We ran DFT (PBEsol) on Cu$_2$CdSiSeTe$_3$ (Cm) (uniaxial strain ∥ [100]: -3%, transverse dimensions constant) and found that its energy relative to the unstrained cell is 7.233 meV/atom and its uniaxial stress, positive in tension is -3.034 GPa.
When RaCd$_2$Sb$_2$ (P-3m1) (external pressure of 2 GPa) is calculated with HSE06 hybrid DFT (remark: without LO-TO splitting), the highest zone-center phonon is 144 cm-1.
We ran DFT (PBEsol) on LaScNi$_2$ (Amm2) (remark: without LO-TO splitting) and found that its highest zone-center phonon is 198 cm-1.
When CsTlIn2I4 (P2/m) (+1% uniaxial strain along [010], other dimensions held) is calculated with HSE06 hybrid DFT, the calculated band gap is 2.69 eV.
We ran DFT (PBEsol) on Hg2Zn3S3Te2 (R3m) (remark: without LO-TO splitting) and found that its highest zone-center phonon is 317 cm-1.
We ran r2SCAN meta-GGA on NaTlS (P3m1) and found that its volume is 27.2 Å³/atom.
We ran B3LYP+SOC on BeGaAlSe$_4$ (I-4) and found that its lowest optical phonon at the zone centre (negative if imaginary) is 98.37 cm⁻¹.
When Sr2AuP (R-3m) is calculated with AM05 (remark: doubtful: it includes the strain energy of another functional's geometry), the formation energy is -0.81 eV/atom.
We ran HSE06 hybrid DFT on Zn$_4$SnTe$_5$ (I4/mmm) and found that its volume is 25.3 Å³/atom.
When CdBiO2I (I4mm) is calculated with AM05, the formation energy is -0.97 eV/atom.
We ran vdW-DF-cx on RuPt (P4/mmm) (shear strain of +6.75% between the [100] and [001] directions) and found that its calculated band gap is 0.00 eV.
When ZnCdAt4 (P2221) (2 + 2 superlattice) is calculated with HSE06 hybrid DFT, the calculated band gap is 2.60 eV.